1. m-zirconium(IV) oxide, vacancy-fluorine pair (v_{O}–F_{O}), O site (4 × Zr, 2.15–2.27 Å) + O site (3 × Zr, 2.05–2.16 Å), q = +1: r2SCAN meta-GGA (remark: such values missed their lab check, which had only other elements) initial-state Zr 3d binding-energy shift from the perfect crystal (one atom 1.6 Å from the defect's centre) 0.09 eV, initial-state Zr 3d binding-energy shift from the perfect crystal (one atom 2.7 Å from the defect's centre) 0.01 eV, initial-state Zr 3d binding-energy shift from the perfect crystal (one atom 2.9 Å from the defect's centre) 0.44 eV, initial-state Zr 3d binding-energy shift from the perfect crystal (one atom 3.0 Å from the defect's centre) -0.27 eV, initial-state Zr 3d binding-energy shift from the perfect crystal (one atom 3.5 Å from the defect's centre) -0.30 eV, initial-state Zr 3d binding-energy shift from the perfect crystal (one atom 3.6 Å from the defect's centre) 0.34 eV
2. hafnium zirconate (space group Pc), hydrogen-aluminum pair (H_{i}–Al_{Zr}), polar orthorhombic, layer-by-layer Hf/Zr ordering on (001), defect charge 0: r2SCAN meta-GGA (remark: such values missed their lab check, which had only other elements) initial-state Zr 3d binding-energy shift from the perfect crystal (one atom 3.2 Å from the defect's centre) 0.13 eV, initial-state Hf 4f binding-energy shift from the perfect crystal (one atom 3.3 Å from the defect's centre) 0.18 eV, initial-state Zr 3d binding-energy shift from the perfect crystal (one atom 3.4 Å from the defect's centre) -0.23 eV, initial-state Hf 4f binding-energy shift from the perfect crystal (one atom 3.4 Å from the defect's centre) -0.23 eV, initial-state Hf 4f binding-energy shift from the perfect crystal (one atom 4.1 Å from the defect's centre) -0.08 eV